DFT results

Formula & Symmetry & System & Functional & Remark & Result \\
\hline
rutile TiO2 with 1 Mg for Ti and 2 interstitial H in 16 formula units & - & lowest arrangement found, stress-free, space group P1, the ideal rutile cell's axes a ≤ b & GGA-PBEsol & not checked against measurements; the rutile cell can't hold a distortion that may lower it & unit cell parameter a 4.551 angstrom; b-axis length 4.682 angstrom; c 2.947 angstrom; volume per formula unit 31.40 Å^3; maximum lattice angle deviation from 90° 0.5 ° \\
hydrogen interstitial defect in a-Ga-Zn-O, Ga/Zn = 5/1 & - & N = 174 atoms, sample 5 & HSE06 (relaxed in HSE06) + transition-state theory with r2SCAN prefactors & a learned potential made the glass; the activation energy is too high, to judge by measurements & lg(D / cm² s⁻¹) at 100 °C, Fermi level at EC, with trapping at charge -1 -17.6; lg(D / cm² s⁻¹) at 200 °C, Fermi level at EC, with trapping at charge -1 -14.3; lg(D / cm² s⁻¹) at 300 °C, Fermi level at EC, with trapping at charge -1 -12.1; lg(D / cm² s⁻¹) at 400 °C, Fermi level at EC, with trapping at charge -1 -10.6 \\
amorphous InGaZnO4 with a low mass density of 5.53 g cm⁻³ & - & O atom (bonded to 2 In and 1 Ga; 2.64 Å from the defect) at interstitial H (charge -1; as a hydroxyl; nearest metals Ga at 2.4 Å, In at 2.6 Å, In at 2.7 Å, Ga at 2.7 Å and Ga at 2.9 Å) & r²SCAN & such values missed their lab check; a learned potential made the glass; metals trap two of the electrons, and in HSE06 such forms are almost never as stable as charge +1 & ¹⁷O quadrupole coupling constant (C_Q) 3.82 MHz; η (EFG) 0.38 \\
3C-SiC & F-43m & interstitial Au, charge +1, no free-carrier scattering, 1e20 defects/cm³, 300 K, relaxation-time approximation & HSE06 (partly with r2SCAN force constants) + T-matrix and Boltzmann transport & the same calculation in r2SCAN missed its lab check on dopants that give free carriers; the defect's scattering is probably a little low; from a small supercell, whose images affect the defect strongly & phonon frequency at 50% thermal conductivity accumulation 5.5 THz; phonon mean free path at 50% cumulative thermal conductivity 130 nm \\